compound & symmetry & theory & E_f [eV per atom] \\
\hline
SnInMgAs & P4mm, no. 99 & SevenNet-l3i5 (machine-learned potential) & -0.09 \\
TiWBa2O6 & Fm-3m, no. 225 & r2SCAN+rVV10 & -3.10 \\